- CHCN(a) → CH(a) + CN(a) at the Si-terminated CoSi2(111) surface: harmonic transition-state theory on optB88-vdW//rev-vdW-DF2 (remark: the same calculation in rev-vdW-DF2 missed its lab check on barriers) log10 of the forward rate constant in s⁻¹ at 200 °C -1.0, log10 of the forward rate constant in s⁻¹ at 300 °C 1.4, log10 of the forward rate constant in s⁻¹ at 400 °C 3.1, common logarithm of the rate constant of the back reaction in s⁻¹ per site, at 300 °C and unit coverages 9.0
- hydrogen loss from adsorbed Si3H8 (Si3H8* → SiH3SiHSiH3* + H*) on the Ni/Si-terminated NiSi(010) slab with bulk axes b < a < c: r2SCAN+rVV10//rev-vdW-DF2 (remark: the same calculation in rev-vdW-DF2 missed its lab check; an adsorbate has partly split; further bonds break past the saddle) barrier height from the adsorbed reactant to the transition state 0.22 eV
- Ti-alloyed polar Pca2₁ ZrO2 with Ti on 6.25% of cation sites, (001) film at +3% biaxial strain, one quasi-random Zr30Ti2O64 cell: DFT (PBEsol) (remark: not checked against measurements) unit-cell edge length a 5.406 Å, cell length b 5.181 Å, c lattice parameter 4.983 Å
- zinc-blende BP, silicon interstitial, neutral, 1e20 defects/cm³: r2SCAN + T-matrix and Boltzmann transport (remark: this method missed its lab check) κ_lat(200 K) 271 W/(m K), κ_lat(400 K) 123 W/(m K), κ_lat(600 K) 87.0 W/(m K)
- a-In–Ga–Zn–O with cation ratio In:Ga:Zn = 1:3:2, Ga atom (bonded to 4 O; 3.42 Å from the defect) at interstitial H (charge -1; as H on metal; nearest metals In at 1.8 Å, Zn at 2.0 Å, In at 2.8 Å, Ga at 2.9 Å and Zn at 3.2 Å): DFT (r2SCAN) (remark: such values missed their lab check; a learned potential made the glass; usually not the lowest form at this charge) ⁷¹Ga quadrupolar coupling constant C_Q 12.9 MHz, electric-field-gradient (EFG) asymmetry η 0.51
- reactant complex (RC) of the oxidative addition Ru(CO)4(g) + SiH2Cl2(g) → RuH(SiHCl2)(CO)4(g), singlet: ωB97X-D3(BJ) entropy change from the isolated reactants at 298 K and 1 bar -161.5 J/(mol K), Ru–Cl bond length (additional bond between the reactants) 2.62 Å, MBO of the extra Ru–Cl bond between the two reactants 0.33, total Hirshfeld charge of the reactant 1 fragment -0.10 e
- elementary step Ti(HCl)(NH)Cl2* → Ti(NH)Cl2* + HCl* on TiN(100) with mixed N/Ti termination: r2SCAN+rVV10//rev-vdW-DF2 (remark: the same calculation in rev-vdW-DF2 missed its lab check; freeing the products takes more than this barrier; a reactant or product has no intact minimum) barrier height from the adsorbed reactant to the transition state 0.15 eV
- anatase TiO2 with 1 Pb for Ti and 2 interstitial H in 8 formula units, lowest arrangement found, stress-free, space group P2, the ideal anatase cell's axes a ≤ b, single domain at 0 K and fixed strain: r2SCAN+rVV10 with PBEsol's Born charges and ε∞ (remark: this method missed its lab check) orientationally averaged static dielectric constant 33.2, static k-value in the a direction 35.9, total (electronic + ionic) dielectric constant along b 35.9, total (ionic + electronic) dielectric constant in the c direction 27.9
- clean β-Si3N4(0001) surface, gain peak (mostly the symmetric C-H stretch of CH3 bonded to C) in the infrared difference spectrum (after less before, reacting groups only, field normal to the surface, 20 cm-1 line width) of the step Hf(NEtMe)4 → Hf(NEtMe)3* + NEtMe*, 1.5 nm² cell: r2SCAN+rVV10 (remark: not checked against measurements; the product may have lower forms) increase in infrared intensity per cell (equivalent single line of the same height) 39 km/mol
- adsorbed CH3C(CH2)(CH3)N on Si-terminated tetragonal WSi2(112): RPBE//rev-vdW-DF2 (remark: the same calculation in rev-vdW-DF2 missed its lab check) formation energy (gas-phase references: CH4, NH3, H2) 3.66 eV
- hydroxylated (-111) surface of monoclinic ZrO2, bearing 4.5 bridging OH groups per square nanometre, reaction O-Zr(NMe2)3* + O3 → O-Zr(NMe2)2(NMeCH2-OOOH)* (oxidant's insertion; following O-H* + Zr(NMe2)4 → O-Zr(NMe2)3* + HNMe2; the grafted Zr is bonded to two O of the surface), 1.33 nm² cell: r2SCAN+rVV10 TS distance between the C and O atoms that become bonded 3.51 Å, TS distance between the H and O atoms that become bonded 1.29 Å, TS bond length of the C–H bond that is cleaved 1.29 Å, lower-bound estimate of the transition structure's imaginary frequency 760 1/cm
- gas-phase oxidative addition Rh(hfac)(CO) + NH3 → RhH(hfac)(NH2)(CO), hfac: hexafluoroacetylacetonate: transition-state theory with Eckart tunneling on PBE0-D3(BJ)//ωB97X-D3(BJ) (remark: the same calculation in ωB97M-V missed its lab check on rates; may be far slower at low pressure; the pair may be trapped as a complex) base-10 logarithm of the limiting high-pressure rate constant k_∞ in cm³ molecule⁻¹ s⁻¹ at 100 °C -13.2, base-10 logarithm of the limiting high-pressure rate constant k_∞ in cm³ molecule⁻¹ s⁻¹ at 200 °C -13.4, base-10 logarithm of the limiting high-pressure rate constant k_∞ in cm³ molecule⁻¹ s⁻¹ at 300 °C -13.5, base-10 logarithm of the limiting high-pressure rate constant k_∞ in cm³ molecule⁻¹ s⁻¹ at 400 °C -13.5
- 4H-SiC (space group P6_3mc), defect pair of a silicon vacancy and substitutional phosphorus on the silicon site, 4H polytype, charge -1, spin 1, on the hexagonal site of Si and the quasi-cubic site of Si, about Cs symmetry, nucleus: P with 4 C at 1.69 to 1.86 Å, part of the defect, 3.73 Å from the atom with the most spin: PBEsol on HSE06 geometries Voronoi atomic spin population ρ 0.000 electrons
- amorphous InGaZnO4 (cooled at 3 K/ps), O atom (bonded to 1 In, 1 Ga and 2 Zn; 2.89 Å from the defect) at an O vacancy holding one H (charge +1; as H on metal; the missing O was bonded to 2 Ga and 1 Zn; nearest metals Ga at 1.7 Å, Zn at 1.8 Å, Ga at 2.1 Å, Zn at 3.6 Å and In at 3.6 Å): HSE06 on r2SCAN geometries (remark: such values missed their lab check; a learned potential made the glass; includes a lasting rearrangement of the glass) electric quadrupole coupling constant C_Q of the O-17 nucleus -1.79 MHz
- the aqueous cleavage of the Si-Si bond of Si(SiH3)(OH)2-SiH3 (a cluster model of silicon) by water (helped by F⁻), 3 further explicit waters, etchant at 1 mol/L, associative path: LC-ωPBE-D3(BJ)/SMD//B3LYP-D4 (remark: this method missed its lab check; the change with temperature is unreliable) log10 of the Eyring rate constant per bond (s⁻¹) at 80 °C and 1 M etchant -1.0
- hydroxylated monoclinic HfO2(001) slab carrying 7.6 bridging OH groups per square nanometer, band of the skeletal bend at OH bonded to two Hf (mixed with the antisymmetric Hf-O stretch of OH bonded to two Hf; bend of OH bonded to two Hf; one mode per cell) at the reacting site before the step O-H* + HfCl4 → O-HfCl3* + HCl, 1.1 nm² cell: r2SCAN+rVV10 (remark: such values missed their lab check in r2SCAN+rVV10; less sure, as it couples to atoms that were held) vibrational frequency in the harmonic approximation 522 1/cm
- a free-standing (10-10) film of 12 cation layers cut from α (corundum, R-3c) Al2O3, indexed on a 4.8 × 4.8 × 13.0 Å cell, with 2 H2O taken up on each face per 62 Å² cell: r2SCAN on r2SCAN+rVV10 geometries (remark: the same calculation in r2SCAN+rVV10 missed its lab check) surface energy γ (mean of both faces, relative to the crystal and free H2O at 0 K) 1.28 J/m², ΔE_ads per H2O vs. the bare slab (exothermic if negative) -2.151 eV
- clean W(110), bis(ethylbenzene)molybdenum adsorbed on a full inhibitor layer of butanal (bound by butanal → C4H7O* + ½ H2; 4.0 per nm²), 1.48 nm² cell: optB88-vdW//r2SCAN+rVV10 (remark: not checked against measurements) energy change on adsorption of the intact molecule (negative if bound) -1.02 eV
- 3R-stacked bilayer MoS2 (AbA BcB), sites lettered from the bottom, anions in capitals, doped by two symmetric gates, carriers at 300 K, atoms held fixed, steps are vacuum above minus below, each extrapolated to the plane midway between the outermost atoms: rev-vdW-DF2 with spin-orbit coupling (remark: the same calculation in r2SCAN+rVV10 missed its lab check) potential step at an electron density of 3×10¹³ cm⁻² -22.4 mV
- RuO2H → RuO2 + H (gas phase): r2SCAN-D4//ωB97X-D3(BJ) (remark: not checked against measurements) BDE at 0 K 3.06 eV
- the gas-phase dissociative electron attachment e⁻ + Ti(NMe2)2(OH) → Ti(NMe2)(OH)⁻ + NMe2: B2GP-PLYP-D3(BJ)//ωB97X-D3(BJ) (remark: not checked against measurements; spin-contaminated) thermodynamic energy threshold E_thr at 0 K 3.38 eV
- P6₃mc phase of GaN with 2.08% of its gallium atoms replaced by silicon (9.2×10²⁰ cm⁻³), periodic array of neutral dopants, at the undoped r2SCAN lattice, no spin-orbit coupling: LAK on r2SCAN geometries (remark: the same calculation in HSE06 missed its lab check) free-carrier optical mass for light polarised along c (rigid-band host, equal electron concentration) 0.390 m_e, rigid-band optical mass m*_opt perpendicular to c of the undoped crystal at matched electron density 0.437 m_e
- Si3N4/Al0.25Ga0.75N stack with interfaces on the polar Al0.25Ga0.75N faces, N dangling bond (backed by two Si) (charge -1; 3.2 Å into the amorphous Si3N4 from the interface at the metal face (0001) of Al0.25Ga0.75N; nearest its centre are N at 0.0 Å, Si at 1.7 Å and Si at 1.7 Å) in a stack: PBEsol on HSE06 geometries (remark: atoms' shifts narrowly missed their lab check; one small model of the interface; the defect has rebonded away from its first site) initial-state contribution to the defect-induced Si 2p binding-energy shift of an atom 3.5 Å from the defect's center -0.22 eV
- zinc-blende InP (space group F-43m), vacancy of In, net spin 1 μB at charge 0 and 2 μB at charge -1, in a metastable form at charge 0: hybrid DFT (HSE06) (remark: the same atoms are lower as another defect; may be a broken-symmetry spin state; the spin is unsure) ΔQ in the one-dimensional configuration coordinate diagram (0/-1) 4.91 amu^½ Å, peak atomic displacement for the 0/-1 charge-state pair 0.47 Å
- BN (space group F-43m), C on B's site, neutral, 1 unpaired electron: HSE06 (partly with r2SCAN force constants) + T-matrix and Boltzmann transport (remark: the same calculation in r2SCAN missed its lab check; leaves out scattering by the defect's spin or reorientation) n_defect for a 10% reduction in κ_L at 300 K 2.2e+19 cm⁻³, n_defect for a 50% reduction in κ_L at 300 K 3.4e+20 cm⁻³
- gas-phase dissociation SnMe3(NEt2) → SnMe3 + NEt2: ωB97M-V//ωB97X-D3(BJ) (remark: not checked against measurements) BDE at 0 K 2.70 eV
- perovskite-phase SrTiO3 with La occupying 1 of the Sr sites and Ga occupying 1 of the Ti sites in 8 formula units, one quasi-random cell, stress-free: HSE06 on r2SCAN+rVV10 geometries (remark: not checked against measurements) excess energy over a mechanical mixture of 0.875 perovskite SrTiO3 and 0.125 perovskite LaGaO3 7.4 meV per formula unit
- BHN(C(CH3)(NCH3))(CH3) adsorbed on Co(0001): optB88-vdW//rev-vdW-DF2 (remark: the same calculation in rev-vdW-DF2 missed its lab check) formation energy (gas-phase reference states: BH3, NH3, CH4, H2) 1.38 eV
- gaseous FeCp(NH2)⁺, quartet, cation of: amido(cyclopentadienyl)iron: ωB97X-D3(BJ) (remark: a structure keeps a stray imaginary mode) distance from the Fe centre to the nearest ligand C atom 2.119 Å, center-to-ligand d_max(Fe–C) 2.215 Å, R_Fe–N 1.786 Å, Cp(centroid)–Fe–N 177 degrees
- the reaction RhCl(PF3)2* → RhCl(PF3)* + PF3* on Rh(111) precovered with 3.8 NH per nm², 1.57 nm² cell: harmonic transition-state theory on RPBE//rev-vdW-DF2 (remark: may be too fast, as any rise to the separated fragments isn't counted) log10 of the probability of reaction per impinging gas molecule at 300 °C, provided the layer does not block it 0.0
- interstitial oxygen in amorphous indium gallium zinc oxide (In:Ga:Zn = 2:3:1), at a site where it rests at charge 0 as a peroxide ion, with O bonded to Ga at 1.95 Å, In at 2.11 Å, and O bonded to Ga at 2.09 Å, In at 2.17 Å, In at 2.27 Å, Fermi level at the conduction band minimum, against ½O2: DD-PBE0 (remark: a learned potential made the glass; not checked against measurements, and a related check on crystals missed; a single hole may be bound too weakly; one site in one model; a lower form of another sort isn't counted) E_form, charge state -1 -0.04 eV
- gas-phase reaction Hf(SH)4 → Hf(SH)3 + SH: CCSD(T)//PBE0-D3(BJ) (remark: not checked against measurements) ΔH_diss(298 K) of the bond 396.9 kJ/mol